crystal	symmetry	system	method	remark	result
LiGaAsCl	No. 24	-	DFT (r2SCAN)	-	mean electronic relative permittivity 5.622
TaSnS₂Se₂	No. 156	-0.8% biaxial strain in the (0001) plane	optB88-vdW	-	volume 23 Å³ per atom
anti-Ruddlesden–Popper Ca₄As₂O	-	-	DFT (PBE)	-	theoretical smallest direct gap 1.428 eV
Li3VS4	P-43m	-	DFT (PBEsol)	-	volume 26 Å³ per atom
In2GaAs3	P3m1	+3% biaxial strain in the (0001) plane	PET-OMat-S+D3(BJ) (machine-learned potential)	-	lowest optical phonon at the zone centre (negative if imaginary) 37.79 cm⁻¹
HfZrSSe₃	No. 156	-	PBE+D3(BJ)	-	lattice constant a 3.701 Å; lattice constant c 11.96 Å; density 6.308 g/cm³; mean distance to the nearest neighbour 2.632 Å; shortest distance from Hf to its first shell of neighbours 2.663 Å; longest distance from Hf to its first shell of neighbours 2.663 Å
Na₂PtCl₆	No. 225	-	DFT (PBEsol)	without LO-TO splitting	top optical phonon 360 cm⁻¹
InTaS2Se2	Pm	+1% biaxial strain in the (100) plane	GW (G0W0 from PBE)	-	theoretical smallest direct gap 0.883 eV